Calculated properties

Task: estimate the transition-state theory on optB88-vdW//r2SCAN+rVV10 result for the reaction Hf(NMe2)4 → HfC8H24N4(H)* (in which the surface's O-H bond parts, with what it took from the surface in brackets; Hf(NMe2)4 = tetrakis(dimethylamido)hafnium) at a full inhibitor layer of butyltrihydroxysilane (bound by Si(nBu)(OH)3 + OH* → SiC4H11O3* + H2O; 4.2 per nm²) on amorphous HfO2 with 6.7 OH per nm² (1.19 nm² cell, gas at 10 Pa) (remark: not checked against measurements; from a constrained structure, not a true saddle; one patch of a glass that a learned potential made; the reference layer relaxed to a lower form; the top may be a constrained point on the way into the layer; with estimated vibrations).
Answer: base-10 logarithm of the unimolecular rate constant from the adsorbed state in s⁻¹ at 250 °C -1.7

Task: estimate the r2SCAN+rVV10 result for MoCl5 adsorbed on a full inhibitor layer of benzenethiol (bound by PhSH → C6H5S* + ½ H2; 2.8 per nm²) on clean TiN(100) surface (surface cell area 1.78 nm²) (remark: not checked against measurements).
Answer: energy change on adsorption of the intact molecule (negative if bound) -3.14 eV

Q: What does transition-state theory on optB88-vdW//r2SCAN+rVV10 give for MoCl5 adsorbed on a full inhibitor layer of benzoic acid (bound by PhCOOH + OH* → C7H5O2* + H2O; 3.4 per nm²) on a-SiO2 (4.1 OH/nm²) (1.45 nm² slab cell, gas phase at 10 Pa) (remark: not checked against measurements; one patch of a glass that a learned potential made; the slab has a lower form; with estimated vibrations)?
A: The log₁₀ of the equilibrium fractional surface coverage of the undissociated molecule at 400 °C, reactions excluded is -6.9.

Task: estimate the rev-vdW-DF2//r2SCAN+rVV10 result for the reaction Hf(NMe2)4 → C8H23HfN4* + H* (by C-H scission; Hf(NMe2)4 = tetrakis(dimethylamido)hafnium) at a full inhibitor layer of diethyl disulfide (bound by Et2S2 → 2 C2H5S*; 2.7 per nm²) on clean W(110) surface (surface cell area 1.48 nm²) (remark: not checked against measurements; a product has no bond to the surface, and might desorb; the inhibitors move aside, over an unknown barrier).
Answer: reaction energy from the separated reactants to the adsorbed products 0.72 eV